Cs3Cl2I [P-6m2]
functional: MACE-MPA-0 (machine-learned potential)
elastic constant C44: 4.38 GPa

W2ZrC3 [P-3m1]
functional: PET-MAD-S 1.6 (machine-learned potential)
elastic constant C44: 203.7 GPa

In3GaSe2S2 [P3m1]
functional: PET-MAD-S 1.6+D3(BJ) (machine-learned potential)
elastic constant C44: 10.25 GPa

SrAl2SnO6 [P4/mmm]
functional: MACE-MPA-0 (machine-learned potential)
elastic constant C44: 34.92 GPa

MoTaN2 [P-6m2]
functional: PET-MAD-S 1.6 (machine-learned potential)
elastic constant C44: 141.7 GPa

Fe2Co2MnNi [P4/mmm]
functional: MACE-MPA-0 (machine-learned potential)
elastic constant C44: 128.0 GPa

ordered AlP0.6As0.4 [R3m]
functional: GFN1-xTB (tight binding)
elastic constant C44: 28.66 GPa

Ru2CoNiSi8 [R-3m]
functional: SevenNet-0 (machine-learned potential)
elastic constant C44: 10.62 GPa

In2AlP2As [P3m1]
functional: PET-MAD-S 1.6 (machine-learned potential)
elastic constant C44: 28.42 GPa
polycrystalline Poisson's ratio ν (Hill average): 0.292
Vickers hardness predicted by an empirical model: 4.831 GPa
aggregate compressional wave velocity V_P: 4.975 km/s
transverse sound velocity v_t of the polycrystalline aggregate: 2.697 km/s
Debye temperature from elastic wave velocities: 307.4 K

NaLaSn2O6 [P4/mmm]
functional: SevenNet-0 (machine-learned potential)
elastic constant C44: 57.67 GPa
polycrystalline Poisson's ratio ν (Hill average): 0.288
aggregate compressional wave velocity V_P: 6.124 km/s
transverse sound velocity v_t of the polycrystalline aggregate: 3.338 km/s
Debye temperature from elastic wave velocities: 464.0 K

Y3Sc3InN7 [R3m]
functional: PET-OMat-S (machine-learned potential)
elastic constant C44: 98.53 GPa
polycrystalline Poisson's ratio ν (Hill average): 0.229
aggregate compressional wave velocity V_P: 7.506 km/s
transverse sound velocity v_t of the polycrystalline aggregate: 4.448 km/s
Debye temperature from elastic wave velocities: 622.3 K

CdHgZnS3 [P3m1]
functional: Stillinger-Weber (force field)
elastic constant C44: 29.32 GPa
polycrystalline Poisson's ratio ν (Hill average): 0.311
aggregate compressional wave velocity V_P: 4.650 km/s
transverse sound velocity v_t of the polycrystalline aggregate: 2.437 km/s
Debye temperature from elastic wave velocities: 284.9 K

elemental iron [Fm-3m]
functional: GGA-PBE
remark: doubtful
elastic constant C44: 243.8 GPa
polycrystalline Poisson's ratio ν (Hill average): 0.246
aggregate compressional wave velocity V_P: 7.583 km/s
transverse sound velocity v_t of the polycrystalline aggregate: 4.401 km/s
Debye temperature from elastic wave velocities: 667.3 K
measured: Fe (Im-3m): Poisson's ratio 0.293 (293 K), longitudinal speed of sound 5.85 km/s (plate (bulk) velocity), transverse speed of sound 3.2 km/s (isotropic average); Fe (bcc, Im-3m): Debye temperature 457 K (0 K, calorimetric)

Sn2Pb3Ge5 [I-4m2]
functional: MACE-MPA-0 (machine-learned potential)
elastic constant C44: 17.63 GPa
polycrystalline Poisson's ratio ν (Hill average): 0.329
aggregate compressional wave velocity V_P: 2.847 km/s
transverse sound velocity v_t of the polycrystalline aggregate: 1.438 km/s
Debye temperature from elastic wave velocities: 153.4 K

HfZrFe2Al2 [P-62m]
functional: PET-OMat-S (machine-learned potential)
elastic constant C44: 84.30 GPa
polycrystalline Poisson's ratio ν (Hill average): 0.353
aggregate compressional wave velocity V_P: 4.999 km/s
transverse sound velocity v_t of the polycrystalline aggregate: 2.380 km/s
Debye temperature from elastic wave velocities: 319.1 K

Zn3SSeTe [P3m1]
functional: SevenNet-0 (machine-learned potential)
elastic constant C44: 16.16 GPa
polycrystalline Poisson's ratio ν (Hill average): 0.349
aggregate compressional wave velocity V_P: 4.033 km/s
transverse sound velocity v_t of the polycrystalline aggregate: 1.944 km/s
Debye temperature from elastic wave velocities: 224.6 K